Q: What does RPBE-D3(0) on r2SCAN+rVV10 geometries give for a single H2 molecule on freestanding graphene with a pore formed by removing two fused rings (ten carbons) and capping each of the 8 edge atoms with one H (remark: r2SCAN+rVV10 missed its lab check on the few such cases measured; partly strain, at r2SCAN+rVV10's lattice constant; this method shows no barrier at that structure)?
A: The through-plane migration barrier (physisorbed state → TS) is -0.013 eV.